Lu2NbVO8 (space group C2) by PBEsol => shortest distance from Lu to its first shell of neighbours 2.233 Å, longest distance from Lu to its first shell of neighbours 2.398 Å